DFT results

Formula  Case  Functional  Remark  Result
the 180° domain wall on (31-40) in wurtzite BeO  an IDB* with a kink every 3½ cells, whose step moves those kinks, at +4% biaxial strain across the polar axis  r²SCAN+rVV10  not checked against measurements; small changes of the gap are unreliable  theoretical E_g (of a single domain, on the supercell's k-mesh) 7.67 eV; theoretical E_g (with the walls, on the supercell's k-mesh) 7.58 eV; VBM shift relative to a single domain 0.05 eV; conduction band edge relative to a single domain's -0.03 eV
polar o-phase of HfO2 (Pca2₁)  in-plane cell vectors of the polar phase's (011) plane scaled by -3% biaxial strain, own orientation of lowest energy  r2SCAN  not checked against measurements  theoretical E_g 4.91 eV
polar orthorhombic HfO2 (space group Pca2_1) with 3.12% of the cations replaced by Sc and 3.12% by Nb  σ = 0, single SQS configuration, Hf30ScNbO64  HSE06  not checked against measurements  theoretical E_g (counting any defect levels) 4.75 eV
the 180° domain wall on (100) in polar orthorhombic (Pca21) ZrO2  with the tetragonal pattern reversed and the polar layers in register, strained across the polar axis by 0% along a and -1.5% along b  HSE06 on r²SCAN+rVV10 geometries  not checked against measurements  theoretical E_g (of a single domain, on the supercell's k-mesh) 5.49 eV; theoretical E_g (with the walls, on the supercell's k-mesh) 5.30 eV; VBM shift relative to a single domain 0.12 eV; conduction band edge relative to a single domain's -0.07 eV